DFT results

formula, case, theory, remark, result
"(0001) face of alpha-phase Al2O3, hydroxylated to 5.1 terminally bound and 5.1 bridge-bonded OH per nm²", "N atom (in C9H24HfN3; bonded to 2 C and Hf; one of 3 alike) of the adsorbed product of the step O-H* + Hf(NEtMe)4 → O-Hf(NEtMe)3* + HNEtMe, adsorption density 0.73 nm⁻²", PBEsol ΔSCF on r2SCAN+rVV10 geometries, "its lab check passed, but had no case like this; the product may have lower forms", "N 1s BE (vs. E_vac of the adsorbate-free surface, one-point calibration to experiment) 402.57 eV"
a-InGaZnO4 cooled at a rate of 3 × 10¹² K/s, "Zn atom (neighbours O at 1.91, 1.97 and 2.05 Å; H at 1.87 Å; nearest metal Zn at 3.12 Å; 1.87 Å from the defect) at an O vacancy holding one H (charge +1; as H on metal; the missing O was bonded to 2 In and 2 Zn; nearest metals Zn at 1.9 Å, In at 2.0 Å, Zn at 2.3 Å, In at 2.4 Å and Ga at 3.4 Å)", DFT-r2SCAN, "not checked against measurements; a learned potential made the glass; without the cell's charged background, about 0.2 eV higher per unit of positive charge; with the core hole its sign may differ", initial-state Zn 1s core-level binding energy shift relative to the Zn average in the defect-free film 0.57 eV; initial-state ΔBE(Zn 1s) vs. the same atom without the defect 0.62 eV
"initially bare cubic TaN(100), then modified (added O: 1.3 per nm²)", "recoil ejection of O from the surface, PKA: outermost O with 1 O–Ta bond to the surface, direction: outward normal, cell: 0.77 nm², temperature: 0 K", r2SCAN+rVV10 on r2SCAN geometries, not checked against measurements, energy cost of removing a neutral oxygen atom with all atomic positions fixed 8.82 eV
Zn2SnO4 (P4122) with Ge on 25% of the Sn sites (3.1×10²¹ cm⁻³), "periodic array of neutral dopants, at the undoped r2SCAN lattice, no spin-orbit coupling", HSE06 on r2SCAN geometries, not checked against measurements; other states lie between the host-like edges, theoretical gap between occupied and unoccupied bands of the doped supercell at the sampled k-points 3.100 eV